Q: What does rev-vdW-DF2//r2SCAN+rVV10 give for the reaction O-H* + Mn(EtCp)2 → O-Mn(EtCp)* + EtCpH (first ligand exchange) on α-Al2O3(0001), hydroxylated, 15.3 bridging OH groups/nm² (1.37 nm² cell) (remark: not checked against measurements; the gas's spin state is unsure)?
A: The adsorption energy before reaction (negative if bound) is -1.24 eV, the net reaction energy including product desorption, from separated reactants to separated products is -0.71 eV, the energy change from the separated reactants to the separated products, at the energetically preferred site found is -0.68 eV and the product-complex energy relative to the separated reactants (products adsorbed, not yet desorbed) is -1.46 eV.

Q: What does HSE06-D3(BJ)//r2SCAN+rVV10 give for the etch step (*Si)2(*SiH)Si• + HBr(g) → (*Si)2(*SiH)SiBr + H(g) (the dangling bond taking Br from HBr) on (100) silicon with a 2×1 dimer reconstruction and every dimer atom singly H-terminated (1.18 nm² cell) (remark: not checked against measurements)?
A: The reactant adsorption energy (negative if bound) is -0.31 eV, the reaction energy ΔEr (free reactants → free products) is 0.14 eV, the adsorbed product complex energy with respect to the isolated reactants is 0.17 eV and the desorption energy E_des of the volatile product is -0.02 eV.

Task: estimate the r2SCAN+rVV10 result for the etch step *GaF2 + HF(g) → *GaF2-F + H (on 1 P), where F is shared with Ga (HF splitting its H-F bond; once the site has reacted with 2 HF) on bare GaP(110) (1.25 nm² cell) (remark: not checked against measurements).
Answer: adsorption energy before reaction (negative if bound) -0.86 eV and reaction energy with the separated reactants as the zero of energy -0.97 eV

Q: What does RPBE//r2SCAN+rVV10 give for the etch step (*Ge)SiH(OH)2 + HCl(g) → *GeH + SiHCl(OH)2(g) (HCl breaking the last Si-Ge back bond) on H-covered Ge(111) with one adatom bound to each topmost Ge (1.25 nm² cell) (remark: not checked against measurements)?
A: The reactant adsorption energy (negative if bound) is -0.04 eV, the reaction energy ΔEr (free reactants → free products) is -0.94 eV, the adsorbed product complex energy with respect to the isolated reactants is -0.81 eV and the desorption energy E_des of the volatile product is -0.13 eV.

Q: What does RPBE//r2SCAN+rVV10 give for the reaction O-AlMeCl* + O3 → O-AlCl(CH2-OOOH)* (oxidant's insertion; following O-H* + AlMe2Cl → O-AlMeCl* + CH4; the grafted Al is bonded to one O and one OH of the surface) on low-cristobalite SiO2(101) with 4.9 single silanol groups per square nanometre (1.63 nm² cell) (remark: not checked against measurements)?
A: The adsorption energy before reaction (negative if bound) is 0.05 eV, the reaction energy with the separated reactants as the zero of energy, to the product is -1.38 eV and the reaction energy at the most stable site found, from separated reactants to product is -1.41 eV.

Q: What does rev-vdW-DF2//r2SCAN+rVV10 give for the ligand transfer F* + B(CH3)3 → CH3* + BF(CH3)2, which hands CH3 to a top Al atom (originally bonded to 5 F) on α-AlF3(11-20) surface (1.39 nm² cell) (remark: not checked against measurements)?
A: The adsorption energy before reaction (negative if bound) is -0.51 eV, the reaction energy ΔE = E(separated products) − E(separated reactants) is 0.18 eV, the final-state energy before desorption, relative to the separated reactants is -0.35 eV and the desorption energy of the product molecule is 0.53 eV.

Task: estimate the HSE06-D3(BJ)//r2SCAN+rVV10 result for the etch step F2(g) → F (on 1 O) + F (on 1 Ti) (F2 breaking its F-F bond) on bare anatase TiO2(101) (1.16 nm² cell) (remark: not checked against measurements).
Answer: reactant adsorption energy (negative if bound) -0.09 eV and product energy minus the sum of the isolated reactant energies -1.93 eV

Task: estimate the rev-vdW-DF2//r2SCAN+rVV10 result for the etch step SOCl2(g) → Cl (on 2 La) + SOCl (on 1 La and 1 O), with the surface's La-O formed (SOCl2 breaking its S-Cl bond) on hexagonal La2O3(0001) with no adsorbates (1.20 nm² cell) (remark: not checked against measurements; the adsorbed state is a chemically bound adduct; the path starts from an adduct).
Answer: reactant adsorption energy (negative if bound) -0.85 eV